Computed values

At the r²SCAN+rVV10 level, NaSr2BiS4 (space group Imma) shows an effective mass of holes in the a direction of 0.63 m_0, an effective hole mass parallel to b of 2.9 m_0 and a c-axis hole effective mass of 3.3 m_0.

According to r²SCAN, Ti$_{6}$NSe$_{2}$ (space group C2/m) has an elastic constant C$_{11}$ of 186 GPa, an elastic constant C$_{12}$ of 114 GPa, an elastic constant C$_{13}$ of 127 GPa, an elastic constant C$_{22}$ of 257 GPa, an elastic constant C$_{23}$ of 99.0 GPa and an elastic constant C$_{33}$ of 259 GPa.